Computed values

1. HfZr2Ru4Ge2Si2 (Immm): PBEsol lowest optical phonon at the zone centre (negative if imaginary) 76.39 cm⁻¹
2. monoclinic PtFe3 (P2/m, no. 10): BEEF-vdW lowest optical phonon at the zone centre (negative if imaginary) 89.22 cm⁻¹
3. tetragonal Al6Ni2Co3Rh (I4/mmm, no. 139): MACE-MPA-0 (machine-learned potential) lowest optical phonon at the zone centre (negative if imaginary) 128.7 cm⁻¹
4. orthorhombic Ni4Pt3Fe4Mn (Pmmm, no. 47): PBEsol lowest optical phonon at the zone centre (negative if imaginary) 81.20 cm⁻¹
5. monoclinic Mo2ZnMgO8 (P2, no. 3): PBEsol lowest optical phonon at the zone centre (negative if imaginary) 99.24 cm⁻¹, mean electronic relative permittivity 5.487, long-wavelength refractive index (mean over directions) 2.342
6. Rh3Zn2In (P4/mmm): HSE06 lowest optical phonon at the zone centre (negative if imaginary) 101.7 cm⁻¹
7. triclinic C14H12F12I2N2 (P-1, no. 2), at p = 6 GPa: rVV10 lowest optical phonon at the zone centre (negative if imaginary) 47.56 cm⁻¹
8. Mo3Fe (Pm-3n): HSE06 lowest optical phonon at the zone centre (negative if imaginary) 135.3 cm⁻¹